DFT results

Task: estimate the r2SCAN meta-GGA result for a random alloy of SrNb0.5Ti0.5O3 [Pm-3m].
Answer: mixing energy -18.8 meV/atom, regular-solution interaction parameter -0.376 eV per shared site, net spin moment m_s 0.00 μ_B/atom, crystallographic density D_x 5.47 g/cm^3 and unit-cell volume increase over the Vegard value -0.2 %

Q: What does r2SCAN meta-GGA give for a random alloy of Co2MnSi0.75Sn0.25 [Fm-3m]?
A: The mixing energy is 24.9 meV/atom, the regular-solution interaction parameter is 0.532 eV per shared site, the net spin moment m_s is 1.25 μ_B/atom, the crystallographic density D_x is 8.11 g/cm^3 and the unit-cell volume increase over the Vegard value is 0.2 %.

Task: estimate the r2SCAN meta-GGA result for a random alloy of V0.75Mo0.25 [Im-3m].
Answer: mixing energy -69.5 meV/atom, regular-solution interaction parameter -0.371 eV per shared site, crystallographic density D_x 7.48 g/cm^3 and unit-cell volume increase over the Vegard value -0.2 %

Q: What does r2SCAN+rVV10 give for a random alloy of Al0.933V0.067Sb [F-43m]?
A: The mixing energy is 1.1 meV/atom, the regular-solution interaction parameter is 0.036 eV per shared site, the net spin moment m_s is 0.07 μ_B/atom, the crystallographic density D_x is 4.27 g/cm^3 and the unit-cell volume increase over the Vegard value is 0.1 %.